Task: estimate the r2SCAN result for F6In3Li (Fm-3m).
Answer: main component V_zz of the EFG tensor at Li 0.00 ×10²¹ V/m², main component V_zz of the EFG tensor at F 7.16 ×10²¹ V/m² and η_Q(F) 0.00

Q: What does r²SCAN shifted to the HSE06 gap give for CsF4Zn (C2/c)?
A: The refractive index in the long-wavelength limit is 2.13, the high-frequency relative permittivity is 4.55, the refractive index at 589 nm is 3.25, the long-wavelength birefringence is 0.110, the birefringence (λ = 589 nm) is 2.786 and the energy at which direct absorption first reaches 1 per micrometre is 1.87 eV.

Task: estimate the r²SCAN+rVV10 result for BaRh2F12 (P-1).
Answer: hole density-of-states effective mass 17 m₀, VB effective density of states at 300 K 1.7e+21 cm^-3 and valence-band separation E_v1 − E_v2 within the VBM spin channel 0.00 eV

Task: estimate the r2SCAN result for Ca5S11Sn3 (P-1).
Answer: r2SCAN-calculated gap in the absence of spin-orbit effects 2.44 eV

Q: What does r2SCAN give for Ni5Zn (Pmmn)?
A: The N(E_F) is 0.94 per eV per atom.

Task: estimate the r²SCAN shifted to the HSE06 gap result for Cs4RbPu3O12 (I4/mmm).
Answer: computed absorption edge offset above E_g 0.09 eV, energy at which direct absorption first reaches 10 per micrometre 2.31 eV, optical absorption coefficient for vertical transitions at a wavelength of 589 nm 0.00 per μm and ideal solar conversion efficiency of a 0.5 micron thick PV cell without phonon-assisted absorption 16.9 %

Q: What does r2SCAN give for ordered Ga0.7Al0.3 (P-1)?
A: The 24 component of the elastic stiffness tensor in Voigt notation is 0.5 GPa, the 25 component of the elastic stiffness tensor in Voigt notation is -2.6 GPa, the 26 component of the elastic stiffness tensor in Voigt notation is 0.9 GPa, the 34 component of the elastic stiffness tensor in Voigt notation is 8.4 GPa, the 35 component of the elastic stiffness tensor in Voigt notation is 3.3 GPa and the 36 component of the elastic stiffness tensor in Voigt notation is -1.3 GPa.

Q: What does r²SCAN+rVV10 give for C12H10CoN4O6V2 (P-1)?
A: The B/G ratio is 1.98, the v_l is 4.50 km/s, the speed of sound (transverse waves) is 2.47 km/s, the v_m is 2.75 km/s, the Θ_D is 378 K and the minimal lattice thermal conductivity (k_min) is 1.1 W/(m·K).

Q: What does r2SCAN give for LaO4Pd2 (I41/a)?
A: The 11 component of the elastic stiffness tensor in Voigt notation is 173 GPa, the 12 component of the elastic stiffness tensor in Voigt notation is 133 GPa, the 13 component of the elastic stiffness tensor in Voigt notation is 123 GPa, the 33 component of the elastic stiffness tensor in Voigt notation is 323 GPa, the 44 component of the elastic stiffness tensor in Voigt notation is 53.7 GPa and the 66 component of the elastic stiffness tensor in Voigt notation is 51.2 GPa.

Task: estimate the r²SCAN+U result for Mn3O32P8Zn9 (P-1).
Answer: nearest-neighbour P–O distance 1.52 angstrom, nearest-neighbour Zn–O distance 1.93 angstrom and nearest-neighbour Mn–O distance 2.08 angstrom

Task: estimate the r2SCAN result for PdPtScY (Amm2).
Answer: resistivity × MFP, worst axis 23.3 ×10⁻¹⁶ Ω m²

Task: estimate the r2SCAN result for InPd8Sr3 (R3m).
Answer: imaginary dielectric function ε_2 (interband only) at 3 eV 9.9 and imaginary dielectric function ε_2 (interband only) at 5 eV 6.5